| Formula | Space group | System | Method | Result |
|---|---|---|---|---|
| hexagonal gallium telluride | - | +2.4% [11̄00] uniaxial strain, lateral dimensions fixed | r2SCAN+D3(BJ) | average nearest-neighbor distance ⟨d_NN⟩ 2.552 Å; smallest first-neighbour distance of tellurium 2.674 Å; distance from Te to its farthest first-shell neighbor 2.690 Å |
| monoclinic VWGe₄ | C2/m, No. 12 | - | PET-OMAD-S (machine-learned potential) | bulk modulus K 162 GPa |
| Cs2SnCl4I2 | I4/mmm | - | GGA-PBEsol | electron effective mass m* 0.38 m0 |
| CdZrZnSn | Pmmm | - | r²SCAN | bulk resistivity at room temperature 12 uOhm cm |